With r2SCAN ΔSCF on r2SCAN+rVV10 geometries, we obtain for a surface Si atom (bonded to 3 Si, and to Sb of the adsorbate; level with the adsorbate-free surface's top heavy atom) beside the adsorbed product of the step Si-H* + Sb(NMe2)3 → Si-Sb(NMe2)2* + HNMe2 on Si(100)-(2×1) with two H atoms per dimer, one at each end (adsorption density 0.85 nm⁻²) (remark: its lab check passed, but had no case like this; the product may have lower forms) an initial-state part of the Si 2p3/2 shift (relative to the substrate's own line) of 0.02 eV. Calculations on a Si atom (in Cl4Si2; bonded to 2 Cl and Si, and to O of the surface; one of 2 alike) of reacted Si2Cl6 (split into Cl4Si2 (on La and O) and 2 × Cl (on La)) on bare hexagonal La2O3(0001) (coverage 0.83 per nm²) with r2SCAN ΔSCF on r2SCAN+rVV10 geometries (remark: not checked against measurements; other products may be lower) yield an initial-state part of the Si 2p3/2 shift (relative to Si bonded to 3 Cl and Si in gaseous Si2Cl6) of -1.54 eV. Calculations on a Si atom (in a molecule with no bond to the surface; bonded to 3 H and N) of intact adsorbed SiH3(NiPr2) on pristine Ir(111) (adsorption density 0.98 nm⁻²) with r2SCAN ΔSCF on r2SCAN+rVV10 geometries (remark: not checked against measurements; at best metastable, as a reacted form is lower) yield an initial-state part of the Si 2p3/2 shift (relative to Si bonded to 3 H and N in gaseous SiH3(NiPr2), after adding the adsorbate-free surface's work function) of 0.72 eV.